Computed values

[r2SCAN] nitrogen at a Σ7 (321)[-111] symmetrical tilt grain boundary in body-centered cubic molybdenum, solute concentration per unit boundary area: 1.08 nm⁻² (remark: this method missed its lab check): segregation energy from its most stable site in bulk Mo (negative if bound) (most stable site) = -1.74 eV